Calculations on the V<sub>Al</sub>-Ru<sub>i</sub> complex in Al<sub>3</sub>Ni<sub>2</sub> in #164 (vacancy on the 1a Al site, in a hole beside the vacant site) with PBEsol (remark: not checked against measurements) yield a formation energy relative to that of Ru on Al's site, at the 1a Al site of -0.90 eV, a formation energy above that of the most favorable Ru site, at the Ni-rich extreme where the formation energy of a native defect falls to zero of 2.42 eV, a formation energy above that of the most favorable Ru site, at the Al-rich extreme where the formation energy of a native defect falls to zero of 3.18 eV and a formation energy above that of the most favorable Ru site, for chemical potentials at the middle of their allowed range of 2.72 eV.